{"compound": "AlPS4", "space_group": "I-4", "method": "r2SCAN shifted to the HSE06 gap", "ordinary refractive index at 589 nm": 2.32, "c-axis refractive index at 589 nm": 2.27}